Task: estimate the r2SCAN+D3(BJ) result for the (110) surface of RbScO2 (I-42d) (10.5 Å film).
Answer: electron affinity 1.2 eV